Simulation summary

Crystal  Space group  System  Method  Remark  Result  experiment
epsilon-TiO  -  -  RPBE  doubtful: it includes the strain energy of another functional's geometry  heat of formation -2.33 eV atom⁻¹  TiO (Fm-3m): formation enthalpy = -518.4 kJ/mol, or -2.6864 eV/atom (298 K, nonstoichiometric compound)
cubic K$_2$SnBr$_6$  No. 225  -  GGA-PBE  -  lowest zone-center optical phonon frequency (negative if imaginary) -31.60 cm-1  -
vanadium hafnium niobium oxide (VHf$_2$NbO$_8$)  No. 35  -  TPSS  -  maximum spin magnetic moment on a single atom 1.736 Bohr magnetons  -
α-NaS  P-62m  -2% uniaxial strain along [1-100]  HSE06@PBE  -  calculated minimum direct band gap 2.690 eV  -